Calculated properties

the study of doping limits (r2SCAN, against HSE06's band edges) gives Sn6RhAuBi4Y4O28 (space group P1) an E_F − E_V at the p-type doping limit of 1.15 eV. the study of doping limits (r2SCAN+rVV10, against HSE06's band edges) gives Li3GaGeSe5 (space group Cc) an E_F − E_V at the p-type doping limit of 0.86 eV, an n-type dopability limit below the conduction-band minimum (CBM) of 0.88 eV and a doping limit (lesser of n-type and p-type) of 0.86 eV. the study of doping limits (r2SCAN, against HSE06's band edges) predicts that AgLa2SbO6 (space group P21/c) has an E_F − E_V at the p-type doping limit of 0.53 eV and an n-type dopability limit below the conduction-band minimum (CBM) of 2.12 eV. the study of doping limits (r2SCAN+rVV10, against HSE06's band edges) predicts that Si5Se (space group Cmcm) has an E_F − E_V at the p-type doping limit of -0.96 eV and an n-type dopability limit below the conduction-band minimum (CBM) of -0.95 eV. the study of doping limits (r2SCAN+rVV10, against HSE06's band edges) predicts that Al3SbTe3 (space group P-3m1) has an E_F − E_V at the p-type doping limit of 1.05 eV, an n-type dopability limit below the conduction-band minimum (CBM) of -0.15 eV and a doping limit (lesser of n-type and p-type) of -0.15 eV. the study of doping limits (r2SCAN+rVV10, against HSE06's band edges) gives ScInSi2Se6 (space group R3) an E_F − E_V at the p-type doping limit of 0.69 eV, an n-type dopability limit below the conduction-band minimum (CBM) of 0.11 eV and a larger of the n-type and p-type doping limits of 0.69 eV. the study of doping limits (r2SCAN, against HSE06's band edges) predicts that ZnLaPO (space group P4/nmm) has an E_F − E_V at the p-type doping limit of 0.01 eV and an n-type dopability limit below the conduction-band minimum (CBM) of 0.03 eV. the study of doping limits (r2SCAN+rVV10, against HSE06's band edges) gives ScCa2SbN4 (space group P2/c) an E_F − E_V at the p-type doping limit of 1.33 eV, an n-type dopability limit below the conduction-band minimum (CBM) of 0.89 eV and a doping limit (lesser of n-type and p-type) of 0.89 eV. the study of doping limits (r2SCAN, against HSE06's band edges) predicts that Zr2Tl4Si3O12 (space group R-3c) has an E_F − E_V at the p-type doping limit of 0.17 eV and an n-type dopability limit below the conduction-band minimum (CBM) of 1.33 eV. the study of doping limits (r2SCAN+rVV10, against HSE06's band edges) predicts that GaSiS (space group R-3m) has an E_F − E_V at the p-type doping limit of -0.43 eV and an n-type dopability limit below the conduction-band minimum (CBM) of -0.08 eV. the study of doping limits (r2SCAN+rVV10, against HSE06's band edges) predicts that In2Sc2LuNaSe6 (space group Cmcm) has an E_F − E_V at the p-type doping limit of -0.44 eV and an n-type dopability limit below the conduction-band minimum (CBM) of 1.01 eV. the study of doping limits (r2SCAN, against HSE06's band edges) gives AlGa2TlAs4 (space group I-4) an E_F − E_V at the p-type doping limit of -0.12 eV and an n-type dopability limit below the conduction-band minimum (CBM) of -0.47 eV. the study of doping limits (r2SCAN, against HSE06's band edges) predicts that TiSi2N4 (space group R-3) has an E_F − E_V at the p-type doping limit of 0.08 eV and an n-type dopability limit below the conduction-band minimum (CBM) of -0.29 eV. the study of doping limits (r2SCAN+rVV10, against HSE06's band edges) gives WSn3S5 (space group Pc) an E_F − E_V at the p-type doping limit of -0.19 eV and an n-type dopability limit below the conduction-band minimum (CBM) of -0.03 eV. the study of doping limits (r2SCAN+rVV10, against HSE06's band edges) gives SmSrSbS4 (space group Pnma) an E_F − E_V at the p-type doping limit of 0.43 eV, an n-type dopability limit below the conduction-band minimum (CBM) of 0.86 eV and a doping limit (lesser of n-type and p-type) of 0.43 eV. the study of doping limits (r2SCAN+rVV10, against HSE06's band edges) gives CaB2C2 (space group I4/mcm) an E_F − E_V at the p-type doping limit of -0.26 eV and an n-type dopability limit below the conduction-band minimum (CBM) of -1.98 eV.